Simulation summary

With HSE06 hybrid DFT, we obtain for interstitial O in a stack of amorphous SiO$_2$ sandwiched between Ru(0001) electrodes, with an excess of 1.1 O per nm² (1.2 Å from the terminating plane of the electrode at interface 1, density per area 10.5×10¹³ cm⁻²) (remark: one site in one model; only metastable here; run without spin; only one void was searched; not checked against measurements) an E^f at E$_F$ of the metal electrode, vs. O$_2$ molecules of -2.48 eV.
Calculations on gas-phase RhF(CO)$_2$ fragmenting into Rh(CO)$_2$ and atomic fluorine with ωB97M-V//ωB97X-D3(BJ) (remark: not checked against measurements) yield a BDE(0 K) of 4.39 eV.
With LAK + Boltzmann transport with a constant mean free path, we obtain for Pb$_6$Rh$_3$Ba [Cmcm] (r2SCAN-relaxed structure, c < a < b) (remark: not checked against measurements) a transverse orbital magnetoresistance Δρ/ρ at Bλ = 100 T nm (averaged over three axes) of 4.7 %, a transverse orbital magnetoresistance Δρ/ρ at Bλ = 1000 T nm (averaged over three axes) of 110 %, an orbital Δρ/ρ (B ∥ I, three-axis average, Bℓ = 100 T nm) of 2.3 % and an orbital Δρ/ρ (B ∥ I, three-axis average, Bℓ = 1000 T nm) of 25 %.
With RPBE on PBEsol geometries, we obtain for interstitial O at the basal ⟨a⟩ edge dislocation in Ru [P6$_3$/mmc] (b = 1/3⟨11-20⟩, line direction ⟨1-100⟩, slip plane (0001), one defect per 9.3 Å of dislocation line) (remark: the same calculation in r2SCAN missed its lab check in other metals) a binding energy to the dislocation (positive = attractive) of 2.42 eV.
With B2GP-PLYP-D3(BJ)//ωB97X-D3(BJ), we obtain for the gas-phase ion-pair formation e⁻ + Ru(CO)(NH3) → Ru(NH3)⁻ (as loosely held pieces) + CO⁺ + e⁻ (remark: not checked against measurements) a minimum energy thermochemically required for the reaction at 0 K of 16.40 eV.
With rev-vdW-DF2 on r2SCAN+rVV10 geometries, we obtain for one Kr atom on free-standing graphene with a six-atom hole (one ring) whose 6 rim atoms each carry one H (remark: r2SCAN+rVV10 missed its lab check on the few such cases measured) a physisorption binding energy E$_b$ (negative for a bound state) of -0.143 eV.
With optB88-vdW//rev-vdW-DF2, we obtain for SiH2F adsorbed on Si-terminated tetragonal MoSi2(112) (remark: the same calculation in rev-vdW-DF2 missed its lab check) a formation energy referenced to gas-phase HF, SiH$_4$ and H$_2$ of -1.97 eV.
With scalar-relativistic r2SCAN, we obtain for an isolated pair of neutral Sc and Cr atoms (lowest electronic state found, spin-unrestricted) a N↑ − N↓ at 1.1 Å separation of 1, a N↑ − N↓ at 1.2 Å separation of 1, a N↑ − N↓ at 1.3 Å separation of 1, a N↑ − N↓ at 1.4 Å separation of 3, a N↑ − N↓ at 1.5 Å separation of 3 and a N↑ − N↓ at 1.6 Å separation of 3.
With r2SCAN + Boltzmann transport with a constant mean free path, we obtain for AuMg$_3$ [P-3c1] (relaxed using the r2SCAN functional) (remark: this method missed its lab check; a component's sign depends on the scattering that is assumed; the bands' parts of the mean Hall coefficient nearly cancel, so unequal scattering could change even its sign) a 295 K ordinary Hall coeff. (low field, B along a, − for electrons, + for holes) of 1.32 ×10⁻¹⁰ m³/C, an ordinary part of the weak-field Hall coefficient at 295 K for H//c (R$_H$ < 0 if electron-like) of -1.49 ×10⁻¹⁰ m³/C and an orientation-averaged normal Hall coefficient at 295 K (low field, negative for n-type conduction) of 0.385 ×10⁻¹⁰ m³/C.
Calculations on BH3 adsorbed on Ir(211) with rev-vdW-DF2 (remark: this method missed its lab check on binding energies; some starts fell apart, so it may be short-lived) yield a harmonic Gibbs free energy of adsorption at 10 Pa and 200 °C of -1.33 eV, a harmonic Gibbs free energy of adsorption at 10 Pa and 300 °C of -1.09 eV and a harmonic Gibbs free energy of adsorption at 10 Pa and 400 °C of -0.85 eV.
Calculations on Nb$_5$Si$_3$ [I4/mcm] with optB88-vdW//rev-vdW-DF2 (remark: not checked against measurements) yield a ΔG$_f$(200 °C), harmonic approximation of -0.562 eV atom⁻¹, a ΔG$_f$(300 °C), harmonic approximation of -0.556 eV atom⁻¹ and a ΔG$_f$(400 °C), harmonic approximation of -0.550 eV atom⁻¹.
With r2SCAN meta-GGA, we obtain for an O atom (bonded to 3 In and 1 Ga; 3.48 Å from the defect) at an O vacancy (charge 0; the missing O was bonded to 1 In and 2 Ga; nearest metals Ga at 1.5 Å, Ga at 1.6 Å, In at 2.3 Å, In at 3.5 Å and Ga at 3.6 Å) in amorphous In-Ga-O with In:Ga = 1:1 (remark: not checked against measurements; a learned potential made the glass; includes a lasting rearrangement of the glass; with the core hole its sign may differ) an initial-state ΔBE(O 1s) vs. the O mean in the defect-free film of 0.10 eV and an initial-state contribution to the O 1s binding energy shift, referenced to the same atom with no defect present of -0.09 eV.
With rev-vdW-DF2, we obtain for Rh(111) with adsorbed BH a net Bader charge of the adsorbate of 0.23 e, a ΔΦ upon adsorption (1 adsorbate per 1.01 nm²) of 0.04 eV and a highest harmonic vibrational frequency of the adsorbate of 2502 1/cm.
With LAK ΔSCF on r2SCAN geometries, we obtain for a Zn atom (neighbours O at 1.92, 1.96, 1.98 and 2.02 Å; nearest metal Zn at 2.95 Å) in InGaZnO$_4$ (amorphous, low density, 5.53 g/cm³) (quenched structure 6, no defects) (remark: not checked against measurements; a learned potential made the glass) a zinc 2p core-level binding energy minus its mean value in the film without defects of 0.29 eV.
With B3LYP-D4/C-PCM with no outer waters, we obtain for aqueous-phase [Hf(HO$_2$)(OH)$_3$(H$_2$O)$_2$] (distorted pentagonal bipyramidal, singlet, ligand bound by 1 O and 1 OH, protonated at coordinated O; ligand, in any protonation state: peroxide) a highest normal-mode frequency (harmonic) of 3852 1/cm.
Calculations on OH⁻-mediated Hf–O bond scission in the HfO$_2$ model cluster Hf(OH)$_3$-OHf(OH)$_3$ in water (no further explicit waters, etchant at 1 mol/L, hydrolysis) with ωB97M-V/SMD//B3LYP-D4 (remark: this method missed its lab check; includes the metal's uptake of water; the metal may hold too few waters; with so few waters the separated reactants lie too high, so the etchant seems too reactive; forms with a further bridge, which can be much lower, were left out) yield a ΔE$_{elec}$ of the reactant complex vs. separated reactants of -140.5 kJ mol⁻¹, an electronic activation energy ΔE‡ for breaking the Hf–O bond, referenced to infinitely separated reactants of -53.3 kJ mol⁻¹ and an E$_{elec}$(PC) rel. to isolated reactants of -52.7 kJ mol⁻¹.